Relaxed structures from a DFT study of these cases:
- C on O's site with added H near the interface of amorphous Al2O3 on amorphous InGa3Zn2O8
- C on O's site near the interface of amorphous Al2O3 on amorphous InGa3Zn2O8

They can include metastable forms and reference structures, such as a clean host or a free molecule. Learned potentials proposed many of the starting structures, and made any amorphous part.

A periodic cell (Al52CGa30HIn10O157Zn20, charge +2, net moment 1 μB), relaxed in r2SCAN:
271
Lattice="11 0 0 0 11 0 0 0 25.3497" pbc="T T T"
O 7.877 9.391 0.241
Ga 8.358 3.908 0.296
O 0.321 9.928 0.303
In 2.553 3.905 0.453
Zn 7.474 0.322 0.627
Zn 3.671 0.656 0.703
O 5.631 7.197 0.749
Ga 9.608 9.114 0.932
Ga 5.563 5.243 0.997
Ga 3.466 7.349 1.038
O 8.976 5.474 1.146
O 5.847 3.213 1.233
O 3.706 5.474 1.187
In 0.008 6.207 1.24
O 1.54 7.736 1.217
O 3.054 2.283 1.683
O 9.023 2.829 1.654
Zn 10.959 2.901 1.707
O 0.416 1.022 1.788
O 3.334 10.085 1.754
Zn 1.481 9.683 1.921
O 9.004 10.552 2.146
O 6.272 0.366 2.179
O 0.825 4.493 2.321
O 9.873 7.793 2.319
Ga 6.02 2.102 2.65
O 6.008 5.495 2.848
Zn 8.32 6.38 2.771
O 3.95 7.799 2.833
Ga 10.312 0.383 3.129
O 7.28 7.967 3.152
Zn 8.691 3.613 3.334
Ga 5.639 7.269 3.396
In 7.295 10 3.414
Ga 2.814 1.999 3.453
Ga 3.884 9.843 3.484
O 0.382 9.825 3.599
O 4.629 2.55 3.901
O 0.954 6.73 3.909
O 7.238 2.433 4.009
Zn 4.755 4.588 3.956
Ga 10.701 8.072 3.955
O 2.895 0.338 4.149
Ga 1.265 4.827 4.084
O 9.942 1.81 4.279
O 8.718 5.207 4.324
Zn 2.794 7.141 4.383
O 5.457 9.751 4.422
O 1.725 2.942 4.557
O 3.089 5.207 4.754
O 8.55 10.647 4.983
O 3.001 8.907 5.092
Zn 1.625 10.316 5.102
O 5.196 7.179 5.234
Ga 8.259 1.48 5.263
Ga 5.432 2.436 5.609
O 9.981 7.96 5.62
Zn 10.713 2.852 5.748
O 5.851 4.251 5.701
O 0.472 4.668 5.816
Ga 4.705 8.832 6.013
In 7.777 4.94 6.196
O 6.616 1.188 6.262
O 8.739 2.841 6.535
Zn 4.771 5.862 6.521
In 2.39 3.861 6.55
Zn 10.643 6.265 6.561
O 0.528 10.297 6.632
In 8.934 9.437 6.653
O 3.977 2.41 6.781
O 4.52 10.397 7.062
O 6.919 9.037 7.202
O 0.874 2.364 7.324
O 1.233 7.03 7.384
O 9.084 5.741 7.535
Ga 6.312 10.764 7.477
Zn 1.569 0.561 7.611
Ga 0.773 8.734 7.647
O 3.572 5.066 7.841
O 6.258 5.929 7.812
O 4.169 7.945 7.859
O 8.559 0.132 8.079
In 7.863 2.172 8.443
O 10.037 8.862 8.414
Ga 4.361 1.822 8.478
Zn 2.707 6.703 8.655
Ga 3.797 9.688 8.691
O 6.014 1.089 8.81
O 1.961 9.404 8.847
O 3.025 0.67 8.896
In 6.102 7.733 8.907
Ga 0.125 2.608 9.014
Ga 5.332 4.753 9.04
O 6.984 3.883 9.26
Zn 8.64 5.028 9.254
O 9.473 3.135 9.545
O 0.067 0.806 9.627
O 1.3 3.875 9.611
O 4.324 3.199 9.729
O 5.392 9.595 9.7
Ga 9.445 10.867 9.733
Ga 9.502 7.913 9.863
O 4.912 6.131 10.233
O 7.739 7.514 10.174
Zn 1.661 10.846 10.243
O 9.953 6.205 10.388
O 1.931 6.832 10.533
Zn 6.277 0.053 10.623
O 8.121 0.894 10.624
Ga 2.706 3.167 10.563
O 9.925 9.472 10.96
In 0.635 5.265 11.187
O 2.82 9.713 11.28
O 2.204 1.607 11.399
In 8.985 2.559 11.682
Ga 4.149 5.739 11.841
Zn 8.328 6.446 11.779
Ga 2.204 8.119 11.813
O 2.661 4.497 11.881
O 5.128 0.879 11.963
O 10.926 3.359 12.13
O 8.353 4.618 12.138
Zn 3.432 0.146 12.368
Ga 5.774 2.389 12.649
Ga 0.857 1.58 12.7
O 3.607 7.273 12.804
Ga 10.027 9.227 12.819
C 5.157 4.288 12.873
O 10.076 1.059 12.976
O 8.642 7.948 12.989
O 0.68 8.297 13.019
O 7.474 2.481 13.309
O 0.317 5.648 13.308
O 1.773 0.077 13.461
Zn 3.24 3.617 13.56
O 6.076 4.72 13.729
O 6.828 10.242 13.746
Al 7.96 4.229 13.808
Al 0.108 4.022 13.906
O 1.471 2.776 13.997
Ga 7.357 8.577 14.134
Al 0.578 7.043 14.31
O 9.815 9.979 14.533
O 9.51 3.689 14.623
Al 3.776 7.492 14.599
Ga 9.66 0.855 14.786
O 7.822 5.748 14.794
O 5.879 7.632 14.882
O 3.407 9.282 15
O 5.282 1.502 15.124
O 2.092 6.855 15.124
Al 2.053 10.508 15.072
Al 6.541 0.091 15.207
H 4.373 1.106 15.174
O 4.226 5.858 15.196
Al 6.005 5.786 15.296
O 3.293 3.54 15.56
O 10.361 7.335 15.559
Al 1.598 2.538 15.85
O 0.838 4.311 15.78
O 8.104 0.623 15.855
O 2.572 1.008 15.912
Al 2.612 5.276 15.856
O 10.76 1.856 16.007
Al 8.752 6.614 16.019
O 8.187 8.404 15.96
Al 10.102 9.046 16.086
O 0.807 9.756 16.078
Al 4.816 2.952 16.269
O 6.02 4.203 16.342
O 5.811 9.925 16.328
Al 9.929 3.555 16.439
Al 4.164 9.453 16.617
Al 6.435 8.225 16.78
O 9.166 5.164 16.97
O 8.239 2.918 17.078
O 6.97 6.441 17.077
O 4.425 7.818 17.158
Al 7.456 4.49 17.363
Al 8.083 1.262 17.545
O 2.717 5.407 17.599
O 3.081 10.294 17.603
O 4.483 2.12 17.728
O 1.757 2.612 17.739
Al 1.36 9.694 17.786
Al 2.892 1.103 17.955
O 10.34 9.161 18.06
O 10.541 3.5 18.215
Al 3.135 7.065 18.174
O 1.629 8.018 18.201
O 6.646 0.629 18.314
Al 1.385 4.389 18.39
O 6.967 8.597 18.434
O 9.524 0.82 18.463
Al 0.096 1.821 18.52
O 1.095 0.269 18.57
O 0.305 5.778 18.572
Al 9.639 5.114 18.92
Al 7.413 6.901 18.941
Al 10.963 7.476 18.928
O 9.174 6.945 18.961
O 7.658 4.867 19.079
Al 5.319 1.627 19.27
Al 6.504 10.093 19.413
Al 9.598 10.265 19.358
O 3.572 0.992 19.671
O 4.864 9.374 19.69
O 3.626 6.827 19.816
O 2.054 4.276 20.089
O 6.117 6.484 20.082
O 0.643 1.938 20.231
O 6.177 2.931 20.189
O 8.104 10.106 20.228
Al 1.142 0.194 20.492
O 5.851 0.487 20.619
Al 6.307 4.731 20.554
O 9.931 4.812 20.65
O 2.262 9.793 20.583
O 0.337 7.555 20.66
Al 5.066 7.866 20.688
Al 3.951 10.526 20.696
O 10.598 10.36 20.768
Al 3.094 5.534 20.862
Al 1.448 3.063 21.264
O 4.525 4.631 21.401
Al 0.174 5.897 21.547
Al 6.762 1.764 21.591
Al 1.876 8.211 21.555
O 6.423 8.603 21.627
O 1.923 6.285 21.942
O 3.725 8.234 21.916
Al 7.738 9.65 21.926
O 8.441 2.419 21.967
O 7.347 4.939 22.05
Al 9.035 4.283 22.119
O 1.149 0.459 22.279
O 2.821 2.498 22.278
O 0.49 3.988 22.389
O 4.05 10.98 22.496
Al 10.757 10.243 22.616
Al 4.279 3.43 22.687
O 9.236 9.117 22.746
O 7.163 0.168 22.798
O 9.901 6.036 22.805
O 5.771 2.51 22.877
O 0.952 8.881 23.047
Al 2.62 0.866 23.068
O 5.118 6.412 23.434
Al 6.695 5.797 23.468
Al 4.317 7.928 23.521
Al 5.511 10.824 23.535
Al 8.821 1.764 23.587
Al 9.354 7.513 23.563
O 10.129 0.587 23.918
O 9.382 3.644 23.962
Al 0.157 3.99 24.087
O 7.694 7.141 24.066
O 5.486 9.164 24.168
O 4.147 3.508 24.451
O 2.224 0.57 24.722
O 2.988 8.029 24.669
Al 5.805 2.631 24.785
O 6.733 4.61 24.848
Al 1.169 8.421 24.798
O 5.259 0.876 24.935
O 7.633 1.986 24.898
O 1.01 5.206 24.996
O 10.38 7.739 24.994
O 0.649 2.636 25.115
Al 6.672 8.208 25.09
Al 0.525 0.779 25.272

A periodic cell (Al52CGa30HIn10O157Zn20, charge +1), relaxed in r2SCAN:
271
Lattice="11 0 0 0 11 0 0 0 25.3497" pbc="T T T"
Ga 8.388 3.894 0.242
O 7.888 9.386 0.247
O 0.321 9.916 0.299
In 2.549 3.898 0.449
Zn 7.578 0.353 0.708
Zn 3.663 0.647 0.696
O 5.642 7.189 0.773
Ga 9.615 9.094 0.929
Ga 5.565 5.231 1.003
Ga 3.456 7.335 1.054
O 5.823 3.195 1.234
O 8.97 5.449 1.171
O 3.706 5.463 1.192
In 10.996 6.188 1.236
O 1.531 7.723 1.224
O 8.997 2.8 1.626
O 3.039 2.275 1.677
Zn 10.938 2.886 1.691
O 0.405 1.008 1.774
O 3.338 10.076 1.754
Zn 1.484 9.684 1.915
O 9.004 10.55 2.142
O 6.279 0.354 2.17
O 0.803 4.478 2.323
O 9.869 7.784 2.318
Ga 6.007 2.086 2.648
Zn 8.314 6.368 2.776
O 3.939 7.789 2.845
O 6.001 5.479 2.857
Ga 10.32 0.37 3.131
O 7.276 7.951 3.17
Zn 8.672 3.597 3.303
Ga 2.807 1.988 3.45
Ga 5.63 7.254 3.399
In 7.289 9.984 3.419
Ga 3.871 9.825 3.492
O 0.386 9.814 3.594
O 4.623 2.528 3.902
O 0.961 6.726 3.92
Ga 10.704 8.063 3.949
O 7.23 2.41 4.006
Zn 4.749 4.567 3.962
O 2.874 0.324 4.136
Ga 1.263 4.819 4.08
O 9.935 1.797 4.265
O 8.715 5.179 4.312
Zn 2.799 7.136 4.431
O 5.454 9.75 4.414
O 1.716 2.932 4.545
O 3.083 5.193 4.743
O 8.556 10.63 4.972
O 3.016 8.91 5.11
Zn 1.624 10.306 5.119
O 5.182 7.173 5.238
Ga 8.255 1.461 5.261
Ga 5.442 2.411 5.61
O 9.946 7.934 5.593
Zn 10.728 2.827 5.725
O 5.855 4.234 5.697
O 0.469 4.653 5.811
Ga 4.75 8.844 6.03
In 7.779 4.924 6.183
O 6.627 1.172 6.283
O 8.752 2.825 6.52
Zn 4.776 5.848 6.526
Zn 10.648 6.259 6.538
In 2.386 3.849 6.552
In 8.9 9.397 6.639
O 0.476 10.278 6.607
O 3.978 2.408 6.763
O 4.53 10.415 7.06
O 6.872 9.006 7.152
O 0.891 2.326 7.291
O 1.236 7.041 7.343
O 9.079 5.758 7.504
Ga 0.75 8.729 7.643
Ga 6.322 10.744 7.552
Zn 1.537 0.502 7.652
O 3.55 5.079 7.817
O 6.248 5.928 7.817
O 4.154 7.964 7.893
O 8.498 0.082 8.08
In 7.864 2.171 8.417
O 10.013 8.838 8.408
Ga 4.353 1.84 8.466
Zn 2.697 6.698 8.646
Ga 3.793 9.719 8.688
O 6.015 1.135 8.821
O 1.936 9.485 8.791
O 3.039 0.681 8.909
In 6.074 7.722 8.937
Ga 0.152 2.601 8.976
Ga 5.351 4.751 9.071
O 7.015 3.893 9.236
Zn 8.632 5.061 9.223
O 9.496 3.154 9.472
O 0.062 0.789 9.572
O 1.308 3.862 9.584
O 5.451 9.661 9.631
O 4.309 3.22 9.696
Ga 9.439 10.851 9.72
Ga 9.506 7.896 9.877
O 4.918 6.134 10.246
O 7.738 7.491 10.168
Zn 1.674 10.87 10.272
O 9.933 6.178 10.402
O 1.816 6.918 10.444
Zn 6.255 0.145 10.642
O 8.156 0.922 10.602
Ga 2.712 3.181 10.582
O 9.93 9.464 10.954
In 0.669 5.284 11.178
O 2.828 9.686 11.262
O 2.174 1.605 11.39
In 9.039 2.637 11.562
O 2.652 4.564 11.812
Zn 8.319 6.434 11.795
Ga 2.247 8.071 11.795
Ga 4.289 5.606 11.899
O 5.095 0.807 12.021
O 10.937 3.378 12.117
O 8.308 4.59 12.146
Zn 3.408 0.094 12.415
Ga 0.861 1.607 12.726
O 3.645 7.217 12.776
Ga 10.058 9.191 12.813
O 10.066 1.116 13.028
Ga 5.569 2.262 12.966
C 5.114 4.134 12.957
O 8.632 7.962 12.98
O 0.707 8.27 13.015
O 7.512 2.345 13.147
O 0.264 5.649 13.307
H 7.768 1.455 13.434
O 1.744 0.08 13.473
Zn 3.27 3.636 13.614
Al 7.942 4.286 13.829
O 6.926 10.334 13.769
Al 0.081 4.029 13.924
O 6.113 4.546 13.899
O 1.471 2.816 14.012
Ga 7.375 8.634 14.148
Al 0.58 7.024 14.318
O 9.857 9.955 14.519
O 9.463 3.677 14.62
Al 3.785 7.486 14.566
Ga 9.755 0.812 14.85
O 7.834 5.798 14.793
O 5.527 1.672 14.932
O 5.901 7.661 14.877
O 3.389 9.276 14.981
O 2.104 6.82 15.101
Al 2.049 10.531 15.091
Al 6.505 0.179 15.225
O 4.257 5.899 15.244
Al 6.013 5.743 15.321
O 10.368 7.325 15.575
O 3.251 3.556 15.674
O 0.751 4.303 15.809
O 8.149 0.61 15.858
Al 1.599 2.58 15.882
Al 2.677 5.285 15.889
O 2.455 1.01 15.983
Al 8.742 6.631 16.046
O 8.208 8.434 15.967
O 10.758 1.868 16.058
Al 4.857 2.866 16.14
Al 10.106 9.034 16.089
O 0.803 9.749 16.086
O 5.807 9.961 16.309
Al 9.938 3.584 16.451
O 5.965 4.223 16.467
Al 4.164 9.477 16.582
Al 6.426 8.251 16.764
O 9.146 5.174 16.991
O 8.243 2.926 17.092
O 6.989 6.481 17.087
O 4.444 7.861 17.18
Al 7.437 4.477 17.399
Al 8.117 1.267 17.531
O 4.516 2.027 17.624
O 2.697 5.455 17.628
O 3.086 10.282 17.605
O 1.752 2.64 17.786
Al 1.364 9.706 17.788
Al 2.899 1.108 17.896
O 10.339 9.164 18.067
O 10.526 3.513 18.244
Al 3.147 7.104 18.182
O 1.628 8.033 18.212
O 6.681 0.636 18.309
Al 1.379 4.407 18.402
O 6.973 8.637 18.419
O 9.533 0.826 18.487
Al 0.11 1.839 18.525
O 1.095 0.271 18.585
O 0.293 5.788 18.599
Al 9.63 5.121 18.943
Al 7.418 6.94 18.922
Al 10.965 7.49 18.933
O 9.175 6.965 18.984
O 7.654 4.899 19.102
Al 5.322 1.637 19.199
Al 6.53 10.128 19.4
Al 9.605 10.266 19.36
O 3.603 1.008 19.639
O 4.903 9.416 19.732
O 3.634 6.863 19.83
O 6.135 3.002 20.113
O 2.053 4.296 20.102
O 6.13 6.543 20.087
O 0.642 1.942 20.249
O 8.113 10.079 20.241
Al 1.139 0.201 20.493
Al 6.308 4.794 20.534
O 5.913 0.555 20.622
O 2.276 9.808 20.589
O 9.921 4.795 20.671
O 0.354 7.571 20.659
Al 5.069 7.9 20.713
Al 3.946 10.561 20.686
O 10.602 10.356 20.775
Al 3.095 5.556 20.86
Al 1.446 3.077 21.269
O 4.527 4.662 21.406
Al 6.722 1.921 21.485
Al 0.177 5.904 21.537
Al 1.888 8.212 21.557
O 6.403 8.617 21.706
O 1.927 6.298 21.946
O 3.726 8.241 21.939
Al 7.761 9.611 21.928
O 8.404 2.394 21.986
O 7.334 4.937 22.048
Al 9.033 4.283 22.164
O 1.16 0.447 22.287
O 2.826 2.498 22.27
O 0.508 4.006 22.4
O 4.076 10.992 22.485
Al 10.776 10.215 22.61
Al 4.269 3.45 22.682
O 9.253 9.089 22.736
O 9.909 6.087 22.766
O 7.258 0.122 22.891
O 5.766 2.524 22.852
Al 2.633 0.867 23.067
O 0.969 8.871 23.055
Al 8.579 1.39 23.471
Al 6.696 5.787 23.481
O 5.123 6.415 23.462
Al 4.323 7.93 23.54
Al 5.525 10.818 23.544
Al 9.353 7.506 23.571
O 10.085 0.508 23.886
O 9.366 3.821 23.966
Al 0.133 3.987 24.087
O 7.696 7.13 24.086
O 5.478 9.17 24.205
O 4.142 3.517 24.443
O 2.212 0.569 24.717
O 2.99 8.019 24.685
Al 5.8 2.636 24.783
Al 1.172 8.405 24.803
O 5.224 0.898 24.906
O 7.633 1.955 24.875
O 6.717 4.587 24.853
O 1.017 5.186 25.005
O 10.384 7.723 24.999
O 0.604 2.614 25.099
Al 6.674 8.205 25.107
Al 0.501 0.768 25.249

A periodic cell (Al52CGa30HIn10O157Zn20, charge +1), relaxed in r2SCAN:
271
Lattice="11 0 0 0 11 0 0 0 25.3497" pbc="T T T"
O 7.882 9.389 0.243
Ga 8.378 3.91 0.253
O 0.309 9.917 0.301
In 2.536 3.901 0.455
Zn 7.578 0.355 0.721
Zn 3.647 0.652 0.7
O 5.623 7.191 0.757
Ga 9.604 9.095 0.937
Ga 5.552 5.232 1.003
Ga 3.452 7.342 1.046
O 5.811 3.196 1.233
O 3.694 5.468 1.189
O 8.963 5.463 1.181
In 10.994 6.193 1.249
O 1.526 7.729 1.22
O 8.979 2.815 1.638
O 3.023 2.276 1.679
Zn 10.922 2.885 1.703
O 3.325 10.076 1.747
O 0.385 1.006 1.781
Zn 1.469 9.691 1.921
O 8.993 10.555 2.145
O 6.27 0.356 2.176
O 0.799 4.473 2.325
O 9.866 7.792 2.327
Ga 6.006 2.091 2.649
Zn 8.311 6.375 2.796
O 3.934 7.795 2.837
O 5.995 5.488 2.851
Ga 10.304 0.374 3.149
O 7.266 7.964 3.15
Zn 8.662 3.616 3.32
Ga 5.625 7.263 3.396
In 7.281 9.993 3.435
Ga 2.805 1.997 3.455
Ga 3.865 9.828 3.483
O 0.378 9.821 3.604
O 4.62 2.538 3.897
O 0.953 6.724 3.902
O 7.227 2.418 4.005
Zn 4.752 4.576 3.968
Ga 10.702 8.066 3.96
O 2.874 0.328 4.13
Ga 1.26 4.817 4.085
O 9.935 1.817 4.272
O 8.695 5.192 4.34
Zn 2.789 7.136 4.412
O 5.442 9.749 4.417
O 1.716 2.937 4.556
O 3.081 5.2 4.741
O 8.576 10.643 4.963
O 2.999 8.909 5.101
Zn 1.623 10.322 5.122
O 5.178 7.182 5.23
Ga 8.254 1.474 5.266
Ga 5.44 2.418 5.605
O 9.957 7.94 5.609
O 5.852 4.238 5.7
Zn 10.701 2.851 5.756
O 0.468 4.667 5.816
Ga 4.714 8.84 6.027
O 6.615 1.157 6.246
In 7.771 4.936 6.231
O 8.738 2.828 6.538
Zn 4.767 5.858 6.514
In 2.38 3.851 6.561
Zn 10.651 6.266 6.57
In 8.939 9.43 6.649
O 0.505 10.282 6.63
O 3.972 2.404 6.753
O 4.532 10.412 7.06
O 6.915 9.027 7.174
O 0.871 2.348 7.313
O 1.25 7.042 7.364
O 9.102 5.733 7.546
Ga 6.327 10.753 7.518
Zn 1.523 0.531 7.675
Ga 0.781 8.735 7.666
O 3.558 5.084 7.815
O 6.258 5.95 7.79
O 4.173 7.967 7.874
O 8.555 0.112 8.066
O 10.041 8.857 8.416
Ga 4.368 1.829 8.45
In 7.882 2.164 8.461
Zn 2.721 6.707 8.662
Ga 3.809 9.716 8.697
O 6.026 1.118 8.804
O 1.964 9.452 8.841
O 3.042 0.683 8.905
In 6.108 7.742 8.92
Ga 0.141 2.606 9.014
Ga 5.361 4.761 9.037
O 7.02 3.908 9.202
Zn 8.681 5.029 9.28
O 9.491 3.13 9.546
O 0.097 0.783 9.579
O 1.316 3.873 9.58
O 4.331 3.223 9.665
O 5.441 9.65 9.661
Ga 9.464 10.855 9.722
Ga 9.531 7.911 9.878
O 4.926 6.143 10.218
O 7.76 7.529 10.172
Zn 1.706 10.862 10.293
O 9.98 6.204 10.39
Ga 2.736 3.177 10.543
O 1.885 6.905 10.488
O 8.147 0.895 10.589
Zn 6.253 0.138 10.666
O 9.968 9.473 10.959
In 0.688 5.279 11.177
O 2.876 9.71 11.303
O 2.205 1.623 11.389
In 8.971 2.567 11.679
O 2.68 4.527 11.806
Zn 8.334 6.469 11.786
Ga 2.286 8.093 11.819
Ga 4.29 5.615 11.861
O 5.137 0.925 12.019
O 10.931 3.372 12.121
O 8.369 4.649 12.118
Zn 3.477 0.149 12.419
Ga 0.868 1.603 12.698
O 3.661 7.214 12.823
Ga 10.082 9.231 12.818
O 10.098 1.059 12.961
Ga 5.752 2.312 13.028
C 5.069 4.208 13.035
O 8.676 7.969 12.986
O 0.741 8.304 13.039
O 7.577 2.482 13.295
O 0.358 5.658 13.316
O 1.788 0.109 13.46
Zn 3.241 3.514 13.551
O 6.837 10.249 13.738
Al 7.951 4.249 13.782
Al 0.089 4.033 13.878
O 6.131 4.676 13.877
O 1.46 2.801 14.018
Ga 7.385 8.601 14.123
Al 0.627 7.048 14.319
H 4.258 5.2 14.359
O 9.844 9.987 14.52
O 9.516 3.727 14.629
Al 3.811 7.538 14.607
Ga 9.638 0.872 14.762
O 7.897 5.791 14.787
O 5.893 7.627 14.892
O 5.493 1.659 14.95
O 3.4 9.306 14.971
O 2.15 6.809 15.135
Al 2.046 10.539 15.072
Al 6.499 0.176 15.159
O 4.276 5.808 15.173
Al 6.135 5.769 15.368
O 10.409 7.337 15.577
O 3.243 3.547 15.672
O 0.803 4.324 15.833
O 8.12 0.576 15.851
Al 1.58 2.548 15.883
Al 2.5 5.211 15.92
O 2.45 0.996 15.999
O 10.73 1.873 16.013
Al 8.804 6.617 16.031
O 8.223 8.41 15.954
Al 10.116 9.059 16.072
O 0.822 9.734 16.074
Al 4.842 2.851 16.151
O 5.814 9.952 16.298
Al 9.921 3.561 16.44
O 5.97 4.213 16.451
Al 4.167 9.483 16.582
Al 6.475 8.272 16.733
O 9.141 5.158 17
O 8.24 2.898 17.083
O 6.962 6.471 17.06
O 4.361 7.803 17.061
Al 7.439 4.438 17.401
Al 8.097 1.235 17.515
O 4.502 2.031 17.644
O 2.684 5.428 17.634
O 3.092 10.267 17.623
O 1.733 2.622 17.788
Al 1.365 9.698 17.78
Al 2.89 1.097 17.907
O 10.329 9.164 18.055
O 10.518 3.502 18.238
Al 3.115 7.087 18.162
O 1.606 8.022 18.206
O 6.667 0.622 18.316
Al 1.357 4.382 18.422
O 6.946 8.617 18.409
O 9.521 0.817 18.477
Al 0.094 1.825 18.53
O 1.087 0.26 18.584
O 0.284 5.779 18.603
Al 9.619 5.114 18.94
Al 7.396 6.918 18.909
Al 10.948 7.486 18.926
O 9.157 6.957 18.959
O 7.638 4.891 19.093
Al 5.312 1.624 19.21
Al 6.515 10.114 19.402
Al 9.599 10.26 19.355
O 3.588 0.998 19.65
O 4.882 9.402 19.714
O 3.625 6.851 19.805
O 6.131 2.986 20.121
O 2.039 4.281 20.11
O 6.116 6.529 20.081
O 0.628 1.935 20.25
O 8.104 10.064 20.229
Al 1.13 0.193 20.493
Al 6.292 4.78 20.541
O 5.897 0.537 20.627
O 2.261 9.797 20.587
O 9.903 4.793 20.667
O 0.331 7.571 20.654
Al 5.056 7.888 20.702
Al 3.933 10.544 20.688
Al 3.083 5.551 20.849
O 10.59 10.355 20.773
Al 1.428 3.066 21.281
O 4.513 4.653 21.399
Al 6.714 1.901 21.496
Al 0.158 5.904 21.533
Al 1.869 8.208 21.554
O 6.391 8.619 21.681
O 1.911 6.294 21.931
O 3.714 8.23 21.927
Al 7.75 9.609 21.921
O 8.396 2.391 21.991
O 7.323 4.933 22.049
Al 9.023 4.278 22.169
O 1.151 0.442 22.284
O 2.812 2.495 22.278
O 0.482 3.998 22.402
O 4.061 10.983 22.486
Al 10.763 10.215 22.611
Al 4.257 3.447 22.686
O 9.239 9.089 22.734
O 9.895 6.089 22.764
O 7.245 0.126 22.879
O 5.753 2.519 22.854
Al 2.621 0.862 23.071
O 0.954 8.868 23.052
O 5.113 6.411 23.44
Al 8.57 1.39 23.479
Al 6.687 5.786 23.481
Al 4.314 7.926 23.531
Al 5.512 10.82 23.545
Al 9.344 7.508 23.574
O 10.075 0.507 23.885
O 9.35 3.825 23.974
Al 0.117 3.987 24.095
O 7.684 7.132 24.082
O 5.474 9.167 24.19
O 4.132 3.52 24.446
O 2.196 0.569 24.719
O 2.981 8.02 24.675
Al 5.789 2.633 24.788
Al 1.161 8.407 24.804
O 5.206 0.897 24.905
O 7.621 1.949 24.88
O 6.708 4.592 24.856
O 1.004 5.188 25.007
O 10.373 7.724 25.001
O 0.587 2.614 25.105
Al 6.667 8.209 25.107
Al 0.487 0.769 25.257
